Computed values

Q: What does DFT (r2SCAN) give for Pd3Cu2Si (Cmmm)?
A: The reflectivity (450 nm) is 51 %, the reflectivity (550 nm) is 58 %, the reflectivity (633 nm) is 60 % and the reflectivity (650 nm) is 60 %.

Task: estimate the DFT (r2SCAN) result for Sc6Ge2SiSe3 (C2/m).
Answer: reflectivity (450 nm) 38 %, reflectivity (550 nm) 40 %, reflectivity (633 nm) 44 % and reflectivity (650 nm) 45 %